Simulation summary

DFT (r2SCAN) run on YMg2Ag2Sn2 (space group R-3m) finished: interband ε2 (3 eV) = 23, interband ε2 (5 eV) = 4.9
DFT (r2SCAN) run on Pd4AgAu4 (space group I4/mmm) finished: colour CIELAB (L*) = 81, colour CIELAB (a*) = 1, colour CIELAB (b*) = 5, colour CIELAB (C*) = 5
DFT (r2SCAN) run on Sr3Cu2Si4 (space group C2/m) finished: elastic constant (C11) = 109 GPa, elastic constant (C12) = 36.2 GPa, elastic constant (C13) = 39.9 GPa, elastic constant (C22) = 135 GPa, elastic constant (C23) = 40.9 GPa, elastic constant (C33) = 120 GPa
DFT (r2SCAN) run on Ta6W5Rh (space group Immm) finished: volume = 16.6 Å³/atom
r2SCAN+SOC run on CrV(PO4)2F2 (space group P-1) finished: magnetic anisotropy constant = 0.028 MJ/m³, magnetic anisotropy energy = 0.028 meV per magnetic atom, spin magnetisation = 0.21 T
DFT (r2SCAN) run on V2AlB6 (space group P6/mmm) finished: interband ε2 (3 eV) = 14, interband ε2 (5 eV) = 8.4
DFT (r2SCAN) run on KBa3NbO6 (space group R-3c) finished: hole mass (in the ab plane) = 7.0 m_e, hole mass (along c) = 9.7 m_e
r2SCAN+U run on Ag2CuP4O12 (space group C2/c) finished: electrons per atom (filled shells, O 2p) = 4.9, band centre from the valence band top (filled shells, O 2p) = -4.49 eV
hybrid DFT (HSE06) run on BaMoSbO6 (space group P312) finished: sizes of the largest moments within atomic spheres (Mo) = 0.54 μB
r2SCAN+rVV10 shifted to the HSE06 gap run on Cs2Pb2O3 (space group I213) finished: refractive index at long wavelengths = 2.12, electronic permittivity = 4.50, refractive index at 589 nm = 2.29, onset of direct absorption at 1 per μm = 2.48 eV, calculated onset above band gap = 0.02 eV, onset of direct absorption at 10 per μm = 3.26 eV
DFT (r2SCAN) run on Ca2AgZnF8 (space group P-1) finished: electron effective mass = 16.00 m_e
DFT (r2SCAN) run on BaYNiS3 (space group Cmcm) finished: nearest neighbours (Ni–S) = 2.31 Å, nearest neighbours (Y–S) = 2.69 Å, nearest neighbours (Ba–S) = 3.14 Å
r2SCAN+rVV10 run on PtPSe4 (space group C2/m) finished: interband ε2 (0.5 eV) = 9.5, interband ε2 (0.75 eV) = 7.3, interband ε2 (1 eV) = 4.4, interband ε2 (1.25 eV) = 7.9, interband ε2 (1.5 eV) = 10, interband ε2 (2 eV) = 11
DFT (r2SCAN) run on KBeH3 (space group P21/c) finished: hole mass (along c) = 0.74 m_e, hole mass (along b) = 1.6 m_e, hole mass (normal to the bc plane) = 2.0 m_e
hybrid DFT (HSE06) run on Mg2CrO4 (space group C2/c) finished: sizes of the largest moments within atomic spheres (Cr) = 1.71 μB
DFT (r2SCAN) run on Ho4PdGa12 (space group Im-3m) finished: interband ε2 (0.5 eV) = 117, interband ε2 (0.75 eV) = 74, interband ε2 (1 eV) = 57, interband ε2 (1.25 eV) = 47, interband ε2 (1.5 eV) = 37, interband ε2 (2 eV) = 28
DFT (r2SCAN) run on Ti3Mo2Si3 (space group Amm2) finished: states at the Fermi level = 0.59 per eV per atom
DFT (r2SCAN) run on MgTiB4 (space group P6/mmm) finished: elastic constant (C11) = 591 GPa, elastic constant (C12) = 40.9 GPa, elastic constant (C13) = 38.6 GPa, elastic constant (C33) = 364 GPa, elastic constant (C44) = 89.3 GPa
r2SCAN+rVV10 run on Fr2RhO3 (space group Cmcm) finished: hole mass (along c) = 8.5 m_e, hole mass (along b) = 21 m_e
DFT (r2SCAN) run on Pt6GaAl (space group P4/mmm) finished: permittivity at 633 nm (ε1) = 12, permittivity at 633 nm (ε2) = 37
r2SCAN+rVV10 run on FeTaTe2 (space group P21/c) finished: electrons per atom (filled shells, Te 5p) = 4.3, band centre from the Fermi level (filled shells, Te 5p) = -3.69 eV
hybrid DFT (HSE06) run on α-uranium sesquinitride finished: calculated band gap = 0.39 eV
DFT (r2SCAN) run on Ba2Ca3Ag2 (space group C2/m) finished: electrons per atom (filled shells, Ba 5p) = 6.0, band centre from the Fermi level (filled shells, Ba 5p) = -14.44 eV, electrons per atom (filled shells, Ag 4d) = 9.9, band centre from the Fermi level (filled shells, Ag 4d) = -4.97 eV
DFT (r2SCAN) run on YScPtAu (space group P4mm) finished: volume = 20.3 Å³/atom